Simulation summary

We ran r²SCAN on a (20-21) slab of MnPd3Ge2 (P-62m) and found that its surface formation energy is 1.3 J m⁻². When the (010) surface of Li2ZnGeO4 (Pc) is calculated with r2SCAN+rVV10, the surface formation energy is 1.0 J m⁻². We ran r2SCAN+rVV10 on the (100) surface of FeSn16(BF4)7F28 (Cm) and found that its surface formation energy is 0.2 J m⁻². When a (001) slab of Sm2Fe15Co2 (Cm) is calculated with r²SCAN, the surface formation energy is 1.9 J m⁻². When a (02-1) slab of Sr8BiZr7O24 (P-1) is calculated with r²SCAN, the surface formation energy is 1.1 J m⁻². We ran r²SCAN on a (021) slab of Al5O3N3 (Pmm2) (remark: may be polar) and found that its surface formation energy is 2.3 J m⁻². We ran r2SCAN+rVV10 on the (10-1) surface of I3Br (P-1) and found that its surface formation energy is 0.1 J m⁻². We ran r²SCAN on a (011) slab of ordered Ta0.1875Nb0.8125 (Amm2) and found that its surface formation energy is 2.4 J m⁻². We ran r²SCAN on the (112) surface of Fe3Ni (Cmmm) and found that its surface formation energy is 2.4 J m⁻². We ran r²SCAN on a (10-10) slab of Ti8Sb (R-3) and found that its surface formation energy is 1.8 J m⁻². We ran PBEsol on a (102) slab of UMoC2 (Pnma) and found that its surface formation energy is 2.8 J m⁻². When the (10-11) surface of CdIn4P4S (R3m) is calculated with r²SCAN, the surface formation energy is 0.9 J m⁻². We ran r2SCAN+rVV10 on a (100) slab of YVO3 (Pnma) and found that its surface formation energy is 1.7 J m⁻². We ran r²SCAN on a (11-20) slab of ZrNiIr (P63/mmc) (no spin) and found that its surface formation energy is 2.2 J m⁻². When a (310) slab of Y2CuO4 (Cmce) is calculated with r²SCAN, the surface formation energy is 1.3 J m⁻². We ran r²SCAN on a (10-12) slab of Y2Pt3Cu (P63/mmc) and found that its surface formation energy is 1.5 J m⁻². When a (101) slab of CrO2 (Pnma) is calculated with r2SCAN+U+rVV10, the surface formation energy is 1.0 J m⁻². We ran r2SCAN+rVV10 on the (21-31) surface of PN5S3F2 (R3m) and found that its surface formation energy is 0.1 J m⁻². We ran r2SCAN+rVV10 on a (210) slab of AlSbI6 (P21/m) and found that its surface formation energy is 0.1 J m⁻². We ran r²SCAN on a (10-14) slab of Sc2Hf3N4 (P-3m1) and found that its surface formation energy is 1.8 J m⁻². When a (10-2) slab of Zr9C4O2 (C2/m) is calculated with r²SCAN, the surface formation energy is 1.9 J m⁻². We ran r2SCAN+rVV10 on a (10-10) slab of hcp Zn (P63/mmc) and found that its surface formation energy is 1.0 J m⁻². Experimentally, Zn (P63/mmc) has a mean surface energy of 0.83 J/m² (solid-vapor, at the melting point). When a (30-31) slab of RaTaSe3 (P63/mmc) is calculated with r2SCAN+rVV10, the surface formation energy is 0.5 J m⁻². We ran r2SCAN+rVV10 on a (101) slab of Na4PbO4 (P-1) and found that its surface formation energy is 0.6 J m⁻². We ran r²SCAN on a (130) slab of ordered CuIn0.125Ga0.875O2 (C2/m) and found that its surface formation energy is 0.9 J m⁻². We ran r2SCAN+rVV10 on a (01-18) slab of SrGa2O(BO3)2 (R-3c) and found that its surface formation energy is 0.8 J m⁻². When a (10-11) slab of Y9Ga5S21 (P63) is calculated with r²SCAN (remark: perhaps lowered by a distortion), the surface formation energy is 0.8 J m⁻². We ran PBEsol on a (100) slab of ReSi (P213) and found that its surface formation energy is 2.7 J m⁻². When the (10-13) surface of C14 Laves phase KAu2 (P63/mmc) is calculated with r²SCAN, the surface formation energy is 0.5 J m⁻². When the (10-12) surface of SrCd2 (P6/mmm) is calculated with r2SCAN+rVV10, the surface formation energy is 0.8 J m⁻². We ran r2SCAN+rVV10 on a (312) slab of AgCuHgSnTe4 (I-4) and found that its surface formation energy is 0.5 J m⁻². When a (010) slab of HfAl (Pnma) is calculated with r²SCAN, the surface formation energy is 1.9 J m⁻².